{"compound": "Pd", "space_group": "Fm3̄m", "system": "bound vacancy–sulfur pair, relative to the vacancy-free host, S adjacent to 8 Pd, H₂S as S source and H₂ as by-product", "method": "r2SCAN+rVV10 on rescaled r2SCAN geometries", "remark": "not checked against measurements; run without spin, though r2SCAN would give the crystal moments", "energy of solution ΔE_sol (ZPE not included) [eV]": 0.09, "ZPE-corrected solution energy (ZPE from r2SCAN) [eV]": -0.02}
{"compound": "Pd2Si", "space_group": "P-62m", "system": "N trapped at a vacancy of Si, the lowest of the inequivalent Si sites, N next to 1 Si and 3 Pd, host Si displaced off the lattice sites, including the vacancy's formation, N taken from N2 gas, removed Si referred to the pure element", "method": "PBEsol on rescaled r2SCAN geometries", "remark": "not checked against measurements; the whole cell distorts, so it may depend much on the cell's size", "energy of solution ΔE_sol (ZPE not included) [eV]": 4.26, "ZPE-corrected solution energy (ZPE from r2SCAN) [eV]": 4.26}
{"compound": "a-SiO₂", "system": "one H2O molecule, most stable site in a single supercell, center 2.75 Å from the nearest unperturbed host atom, shortest guest–host distance d(H–O) = 1.89 Å", "method": "r2SCAN+rVV10", "remark": "not checked against measurements; a learned potential made the glass", "incorporation energy E_inc (free-gas reference, negative means bound) [eV]": -0.51, "zero-point vibrational energy (ZPVE) correction to the solution energy [eV]": 0.09}
{"compound": "Mo atom inserted into amorphous Al₂O₃", "system": "in the 0 charge state, mean over the most stable site of each cell", "method": "HSE06 on r2SCAN geometries", "remark": "not checked against measurements; a learned potential made the glass", "solution energy with a gas-phase Mo atom as reference [eV]": -0.62}